Simulation summary

| Compound | Symmetry | System | Method | Remark | Result |
|---|---|---|---|---|---|
| bare (111)-oriented rhodium surface | - | C atom (bonded to H and 2 C, and to Rh of the surface; one of 2 alike) of intact adsorbed pyrrole, at a coverage of 1.01/nm² | RPBE ΔSCF on r2SCAN+rVV10 geometries | its lab check passed, but had no case like this | carbon 1s electron binding energy below the Fermi level after calibration against a single experimental peak 284.49 eV |
| bixbyite In2O3 | - | Rh substitutional on In, substitutional site 8a, coordination number 6 with O ligands, mean bond length at the site 2.18 Å | HSE06 | - | luminescence band width at room temperature for capture of a hole by the defect with charge 0 0.52 eV |
| reaction cyclo[CH(SiCl3)CHCHCHCH]* → cyclo[CH(SiCl2)CHCHCHCH]* + Cl* on Si-terminated C49-TiSi2(021) (axes a < c < b) | - | - | r2SCAN+rVV10//rev-vdW-DF2 | not checked against measurements | surface reaction energy ΔE, each adsorbate in its own cell -0.74 eV |
| Si(111), with one H on each top Si atom | - | etch step (*Si)SiF3 → *SiF + SiF2(g) (SiF2 leaving; once the site has reacted with 2 HF), 1.15 nm² cell | HSE06-D3(BJ)//r2SCAN+rVV10 with a CCSD(T) cluster correction | r2SCAN+rVV10 missed its lab check on barriers | activation energy barrier 2.57 eV; activation energy of the reverse reaction, measured from the adsorbed products 0.95 eV |
| gas-phase dissociative electron attachment e⁻ + ZnMe(OH) → Zn(OH)⁻ + CH3 | - | - | CCSD(T)//ωB97X-D3(BJ) | not checked against measurements | 0 K thermochemical threshold energy 1.76 eV |
| a-HfO2 slab with 6.7 surface OH per nm² | - | reaction [CH3O3S]* + Hf(NMe2)4 → NMe2* + [CH3O3S]Hf(NMe2)3* (Hf(NMe2)4 = tetrakis(dimethylamido)hafnium) at a full inhibitor layer of methanesulfonic acid (bound by MeSO3H + OH* → CH3SO3* + H2O; 4.2 per nm²), simulation cell cross-section 1.19 nm² | optB88-vdW//r2SCAN+rVV10 | not checked against measurements; in the adsorbed product the ligand only bridges to the surface; one patch of a glass that a learned potential made | ΔE_rxn (separated reactants → adsorbed products) 0.55 eV |
| the reaction Ru(EtCp)2(g) + 14 (CH3)2NNH2(g) → Ru(s) + 14 CH3NCH2(g) + 14 HCN(g) + 23 H2(g) | - | - | RPBE//rev-vdW-DF2 | this method missed its lab check, putting depositions too far uphill | ZPE-uncorrected reaction energy (electronic energies only) 20.51 eV; reaction free energy ΔG(T = 200 °C, pi = 1 bar for each gas) -11.40 eV; reaction free energy ΔG(T = 300 °C, pi = 1 bar for each gas) -16.64 eV; reaction free energy ΔG(T = 400 °C, pi = 1 bar for each gas) -21.96 eV |
| Se at the Σ5 (310)[001] symmetric tilt grain boundary in fcc Cu | - | one solute atom per 0.81 nm² | r2SCAN | only its sign was checked against measurements | change in Griffith work of interfacial separation per solute atom (Rice-Wang, negative if embrittling), solute kept at the site where cleavage finds it -1.90 eV; W_sep(segregated) − W_sep(clean), as-cleaved solute position -0.38 J m⁻² |
| L12 MgAg3 | - | r2SCAN-relaxed structure | LAK + Boltzmann transport with a constant mean free path | the same calculation in r2SCAN missed its lab check | ordinary RH at 295 K (low-field limit, negative if electron-like) -0.321 ×10⁻¹⁰ m³/C |
| bulk Ge (Fd-3m) containing Sb_Ge defects at a site fraction of 1.56% (6.8×10²⁰ cm⁻³) | - | non-SOC calculation, ordered array of neutral impurities, host at its undoped r2SCAN lattice constants, conduction band edge defined at L | TASK on r2SCAN geometries | not checked against measurements; the band edge that is followed isn't the host's outermost in this method | calculated intrinsic band gap of the host material 0.785 eV |
| Al-substituted rutile TiO2 (8-f.u. supercell, 2 Al_Ti, 1 oxygen vacancy) | - | +1% biaxially strained (100) film, most stable arrangement identified, space group P1, axes as in ideal rutile, single-domain state at constant strain and 0 K | LDA | the same calculation in r2SCAN+rVV10 missed its lab check; r2SCAN+rVV10 missed a lab check of how strain shifts anatase's soft mode; undoped rutile TiO2 comes out much too soft | electric-field-induced polarisation at 1 MV/cm along the softer of the two film-normal directions 2.65 μC/cm²; electrostatic energy density stored at 1 MV/cm in the dielectrically softer direction along the film normal 1.34 J/cm³ |
| non-crystalline In–Ga–Zn oxide with [In]:[Ga]:[Zn] = 2:2:1 | - | O atom (of a hydroxyl; neighbours Zn at 2.00 Å (which has 4 O), Ga at 2.01 Å (6 O), In at 2.31 Å (6 O); H at 0.975 Å; 0.98 Å from the defect) at interstitial H (charge -1; as a hydroxyl; nearest metals Ga at 2.4 Å, In at 2.4 Å, Zn at 2.5 Å, Zn at 2.7 Å and In at 3.1 Å) | r2SCAN | such values missed their lab check; a learned potential made the glass; metals trap two of the electrons, and in HSE06 such forms are almost never as stable as charge +1; includes a lasting rearrangement of the glass | oxygen-17 quadrupolar coupling C_Q -5.36 MHz; electric field gradient asymmetry parameter 0.33 |
| bare Mo(110) | - | trichloro(cyclopentadienyl)hafnium adsorbed, 1.12 nm² cell, gas at 10 Pa | transition-state theory on rev-vdW-DF2//r2SCAN+rVV10 | this method missed its lab check on desorption; the adsorbed molecule has a nearly broken bond | log10 of the fractional coverage of physisorbed or chemisorbed intact molecules in equilibrium with the gas at 250 °C, not counting reactions 0.0 |
| the reaction SiCl3N(C(CH3)(NCH3))(CH3)* → Me-amd* + SiCl3* on Si-terminated IrSi(011) (axes b < a < c) | - | Me-amd: N,N'-dimethylacetamidinate | harmonic transition-state theory on optB88-vdW//rev-vdW-DF2 | the same calculation in rev-vdW-DF2 missed its lab check on barriers; only an estimate, as no saddle converged | log10 of the reverse rate coefficient in s⁻¹ per surface site at 300 °C, for unit coverages of the reacting species -5.0; log10 of the fraction of gas-phase collisions with the surface that lead to reaction at 300 °C 0.0 |
| non-crystalline In–Ga–Zn oxide with [In]:[Ga]:[Zn] = 2:1:1 | - | O atom (bonded to 1 Ga and 3 Zn; 3.37 Å from the defect) at an O vacancy holding two H (charge +2; as one H on metal and a hydroxyl; the missing O was bonded to 1 In, 1 Ga and 2 Zn; nearest metals In at 1.8 Å, Zn at 2.0 Å, Zn at 2.2 Å, Ga at 2.4 Å and Zn at 3.6 Å) | HSE06 on r2SCAN geometries | such values missed their lab check; a learned potential made the glass | oxygen-17 quadrupolar coupling C_Q -2.43 MHz |
| perovskite-type SrTiO3 with 1 Sr atom and 1 O atom removed from a cell of 4 formula units | - | fully optimized lattice, most stable atomic arrangement found | PBEsol | not checked against measurements | energy relative to 0.75 perovskite SrTiO3 + 0.25 rutile TiO2 456.5 meV per formula unit |
| an isolated pair of neutral Li and Rh atoms | - | lowest electronic state found, spin-unrestricted | scalar-relativistic r2SCAN | - | Nα − Nβ at R = 0.35 Å 0.00; Nα − Nβ at R = 0.4 Å 0.00; Nα − Nβ at R = 0.45 Å 0.00; Nα − Nβ at R = 0.5 Å 0.00; Nα − Nβ at R = 0.6 Å 0.00; Nα − Nβ at R = 0.7 Å 0.00 |
| ZnO (wurtzite, P6_3mc) | - | (0001) film under 0% biaxial strain, lowest of the unconstrained polarization-reversal paths found, 48 f.u. reversed | HSE06 on r2SCAN+rVV10 geometries | - | calculated energy gap (at the transition state) 2.6 eV |
| gaseous OsOF4 | - | name: tetrafluorooxoosmium | r2SCAN-D4//ωB97X-D3(BJ) | not checked against measurements | vertical IE 10.69 eV; adiabatic ionisation potential (AIP) 10.46 eV; vertical electron affinity EA_v 2.14 eV; AEA 3.01 eV; vertical detachment energy of the anion 3.49 eV |
| fluorinated silicate glass (SiOF) containing 7 at.% F (Si36F8O68 cell) | - | one H2O molecule, min.-energy site, 1 cell, d(center–nearest atom) = 2.54 Å in pristine glass, min. contact d(H···F) = 2.00 Å | rev-vdW-DF2 on r2SCAN+rVV10 geometries | not checked against measurements; the glass is a bond-switching model | gas insertion energy E_ins (w.r.t. the free gas, negative for binding) -0.39 eV |
| Si–O bond cleavage in SiF3-OSi(OH)F2 (a cluster model of SiO2) by HF together with H3O⁺ in aqueous solution | - | 3 additional explicit water molecules, 1 M preassociated etchant, alternative associative pathway, not the lowest path found | LC-ωPBE-D3(BJ)/SMD//B3LYP-D4 | this method missed its lab check | Gibbs energy of activation at 25 °C taken as the largest increase from the reactants or any preceding minimum 44.7 kJ mol⁻¹ |
| gas-phase DEA reaction IrOCl2 + e⁻ → IrOCl + Cl⁻ | - | - | ωB97M-V//ωB97X-D3(BJ) | not checked against measurements | 0 K thermochemical threshold energy -0.61 eV |
| non-crystalline In–Ga–Zn oxide with [In]:[Ga]:[Zn] = 1:1:2 | - | O atom (bonded to 4 Zn at 1.90 to 2.05 Å), defect-free quenched configuration #5 | LAK on r2SCAN geometries | such values missed their lab check; a learned potential made the glass | oxygen-17 quadrupolar coupling C_Q -0.78 MHz |
| α-Al2O3 | No. 167 | N substitutional on O, charge 0, spin 1/2, about C2 symmetry, nucleus: N with 4 Al at 1.89 to 2.02 Å, part of the defect and with the most spin | HSE06 | - | isotropic part of the nitrogen-14 hyperfine tensor 19.0 MHz; axial part b of the ¹⁴N hyperfine interaction (A∥ = a_iso + 2b) 38.3 MHz; ¹⁴N NQCC 6.20 MHz; asymmetry parameter η 0.08; Voronoi spin population of the atom 0.817 electrons; s-orbital spin population in the atom's PAW sphere 0.017 electrons |